Relaxed structures from a DFT study of the aqueous cleavage of the Si-B bond of Si(OH)3-BH3⁻ (a cluster model of boron-doped silicon) by F⁻; 3 further explicit waters

They can include metastable forms and fragments. Learned potentials proposed many of the starting structures.

The reactants' complex (1 B, 1 F, 12 H, 6 O and 1 Si atoms, charge -2, singlet), relaxed in B3LYP-D4 in a continuum of water:
21
pbc="F F F"
O -0.476 -0.774 1.414
Si -0.03 0.874 1.281
O 1.428 0.863 0.446
O -1.209 1.435 0.244
B 0.09 1.832 3.007
F -1.365 0.315 -2.119
O -1.515 -1.989 -0.849
O 0.99 -2.697 -1.901
O 1.173 0.093 -2.224
H 0.118 -1.322 1.948
H 1.405 0.577 -0.497
H -1.288 1.019 -0.658
H 0.439 3.005 2.82
H 0.925 1.262 3.724
H -1.016 1.806 3.562
H -1.538 -1.162 -1.4
H -1.182 -1.655 0.016
H 0.088 -2.589 -1.519
H 1.234 -1.771 -2.111
H 1.555 0.658 -2.911
H 0.175 0.219 -2.275

The products' complex (1 B, 1 F, 12 H, 6 O and 1 Si atoms, charge -2, singlet), relaxed in B3LYP-D4 in a continuum of water:
21
pbc="F F F"
O 1.427 1.307 1.666
Si 0.708 0.029 0.928
O -0.644 -0.222 1.833
O 0.506 0.146 -0.632
B -2.323 -2.786 0.664
F 1.677 -1.255 1.261
O 2.919 2.939 0.07
O 1.746 1.871 -2.125
O -1.828 -0.491 -1.746
H 1.981 1.911 1.11
H -1.227 -0.965 1.563
H 1.238 1.194 -1.564
H -1.1 -2.748 0.488
H -2.907 -2.631 -0.421
H -2.673 -1.881 1.439
H 2.67 3.869 0.184
H 2.518 2.665 -0.797
H 1.066 2.431 -2.527
H -2.645 -3.879 1.148
H -2.154 -1.246 -1.22
H -0.954 -0.257 -1.319

An intermediate (1 B, 1 F, 12 H, 6 O and 1 Si atoms, charge -2, singlet), relaxed in B3LYP-D4 in a continuum of water:
21
pbc="F F F"
O -0.413 2.499 -1.679
Si -0.137 1.264 -0.631
O 1.476 1.327 -0.42
O -1.063 1.075 0.617
B -1.097 -0.446 -2.27
F 2.407 -0.061 1.465
O 1.207 -2.292 0.932
O 0.452 1.045 2.93
O -1.473 -1.519 1.373
H -1.328 2.646 -1.958
H 1.876 0.77 0.328
H -1.393 -0.57 1.099
H -2.077 0.242 -2.05
H -1.224 -1.606 -1.919
H -0.6 -0.274 -3.37
H 1.289 -2.411 -0.025
H 1.699 -1.444 1.129
H -0.108 -0.117 -1.473
H 1.24 0.621 2.514
H -0.171 1.111 2.165
H -0.561 -1.861 1.242

An intermediate (1 B, 1 F, 12 H, 6 O and 1 Si atoms, charge -2, singlet), relaxed in B3LYP-D4 in a continuum of water:
21
pbc="F F F"
O 0.115 2.117 -1.673
Si -0.161 1.107 -0.408
O 1.229 0.432 0.081
O -1.429 0.205 -0.595
B -0.069 3.077 1.335
F 1.145 -1.788 1.244
O 0.996 -3.325 -0.834
O -1.524 -1.632 1.456
O -1.062 -1.966 -2.212
H 0.906 2.676 -1.646
H 1.2 -0.462 0.571
H -1.21 -1.17 -1.639
H 1.006 3.254 0.794
H 0.006 2.71 2.495
H -0.899 3.94 1.102
H 1.837 -3.246 -1.306
H 1.098 -2.748 -0.023
H -0.681 2.026 0.813
H -0.549 -1.779 1.478
H -1.613 -0.968 0.728
H -0.342 -2.458 -1.759
